First-principles data

DFT-r2SCAN predicts that InNbO4 (P2/c) has an In s-orbital character of the CBM of 25.1 %.
DFT-r2SCAN gives cubic indium germanate an In s-orbital character of the CBM of 52.9 %.